{"compound": "Th2OsPt3Si4", "space_group": "P-4m2", "method": "r²SCAN", "mean ε2 over 800–2500 nm (interband only, no Drude term)": 16}